4H-SiC (P63mc), F on C's site next to Ti on Si's site, 4H polytype, charge 0, spin 1/2, on the hexagonal site of Si and the quasi-cubic site of C, about Cs symmetry, nucleus: Si with 4 C at 1.87 to 1.90 Å, 3.25 Å from the atom with the most spin, mean of 2 alike | DD-PBE0 on HSE06 geometries (remark: the isotropic part lacks core polarization) | isotropic ²⁹Si hyperfine coupling a -9.33 MHz | axial ²⁹Si hyperfine coupling b (A∥ = a + 2b) -0.60 MHz
diamond cubic Si (Fd-3m, No. 227), complex of an In substitutional and a S substitutional, charge 0, spin 1/2, about C3v symmetry, nucleus: Si with 4 Si at 2.35 to 2.36 Å, 5.86 Å from the atom with the most spin, mean of 3 alike | PBEsol on HSE06 geometries (remark: probably depends on the cell's size; the isotropic part lacks core polarization) | isotropic ²⁹Si hyperfine coupling a -18.8 MHz | axial ²⁹Si hyperfine coupling b (A∥ = a + 2b) -0.28 MHz
beta-Si3N4 (P63/m, No. 176), complex of C at the Si position and Ge at the Si position, charge -1, spin 1/2, about C1 symmetry, nucleus: Si with 4 N at 1.73 to 1.77 Å, 2.99 Å from the atom with the most spin | r2SCAN on HSE06 geometries (remark: the isotropic part lacks core polarization) | isotropic ²⁹Si hyperfine coupling a -78.6 MHz | axial ²⁹Si hyperfine coupling b (A∥ = a + 2b) -4.17 MHz